Simulation summary

BaGa2Ir in P6_3/mmc
functional: AM05
density of states N(E) averaged over approximately EF ± 0.4 eV: 0.698 states/eV per atom

PtS5SeSn2, neutral S vacancy (site 3 of 5) in a sheet, 27-atom cell, from the pure elements
functional: r2SCAN meta-GGA
defect formation energy: 1.99 eV

CaRb2Se4Zn2 in C2/m, neutral Zn self-interstitial, 36-atom cell
functional: r2SCAN meta-GGA
calculated largest Eg near the Fermi energy: 1.587 eV
calculated E_LUMO − E_HOMO: 1.587 eV

ordered In0.375Ga0.625P0.625As0.375 in Pmm2
functional: r2SCAN+D3(BJ)
calculated largest Eg near the Fermi energy: 1.073 eV
calculated E_LUMO − E_HOMO: 1.073 eV

AuFe2Ga4PtRh8 in I4/mmm
functional: PET-OMat-S (machine-learned potential)
isotropic shear modulus μ (Hill approximation): 53.13 GPa
polycrystalline Young's modulus (Hill): 145.4 GPa
highest Γ-point phonon frequency of the simulation cell: 250.4 cm^-1
alloy formation enthalpy from the P4/mmm parent compounds FeRh4AuGa2 and FeRh4PtGa2: 5.982 meV atom⁻¹
Poisson's ratio (Hill): 0.368
polycrystalline longitudinal elastic wave velocity vl: 4.674 km/s

CaGeHfO5 in C2/c, Cl replacing O (site 1 of 3), 1 in 20
functional: HSE06 hybrid DFT
calculated largest Eg near the Fermi energy: 4.814 eV
calculated E_LUMO − E_HOMO: 0.000 eV

(100)-oriented Mn2NPY surface in Cmcm, 3.6 Å film
functional: r2SCAN meta-GGA
work function φ: 3.80 eV

(10-11)-oriented Fe3GeSn surface in R-3m, 12.7 Å film
functional: r2SCAN meta-GGA
net magnetization: 1.50 μB per atom